Q: What does DFT-HSE06 give for Ti2NbVO8 (P2/m) (+1.5% biaxial strain in the (001) plane, other dimensions held)?
A: The net magnetization is 0.17 μ_B/atom.

Q: What does LDA (VWN) give for ZnNi<sub>2</sub>Pd (P4/mmm)?
A: The net magnetization is 0.24 μ_B/atom.

Task: estimate the TM result for Pt<sub>7</sub>Co (Fm-3m) (ferromagnetic (001) planes stacked antiferromagnetically) (remark: doubtful).
Answer: net magnetization 0.00 μ_B/atom

Task: estimate the DFT-r2SCAN result for VZrSi<sub>2</sub>O<sub>7</sub> (C2) (ferromagnetic (001) planes stacked antiferromagnetically).
Answer: net magnetization 0.00 μ_B/atom

Task: estimate the DFT-r2SCAN result for L12 Fe3Ga (Pm-3m) (-1% uniaxial strain along [110]).
Answer: net magnetization 1.81 μ_B/atom

Task: estimate the r2SCAN+SOC result for PrKS<sub>2</sub> (R-3m).
Answer: net magnetization 0.50 μ_B/atom

Task: estimate the LAK result for Cr<sub>2</sub>VTiN<sub>4</sub> (Pmmm) (at 6 GPa).
Answer: net magnetization 0.69 μ_B/atom

Task: estimate the mTASK result for AuLiTi (I4mm) (remark: not the ground state).
Answer: net magnetization 0.44 μ_B/atom

Task: estimate the DFT-PBEsol result for GaFe<sub>5</sub>Si<sub>2</sub> (I4/mmm) (fixed Fe<sub>5</sub>GaGe<sub>2</sub> cell).
Answer: net magnetization 0.38 μ_B/atom

Q: What does DFT-r2SCAN give for NiBa<sub>2</sub>F<sub>6</sub> (I4/mmm)?
A: The net magnetization is 0.22 μ_B/atom.

Q: What does HISS give for MnCsBr<sub>3</sub> (P6<sub>3</sub>/mmc) (biaxially strained by -2% in the (0001) plane) (remark: not the ground state)?
A: The net magnetization is 1.00 μ_B/atom.

Q: What does DFT-PBEsol give for CoTlAgCl<sub>4</sub> (I-4) (120° spin spiral)?
A: The net magnetization is 0.00 μ_B/atom.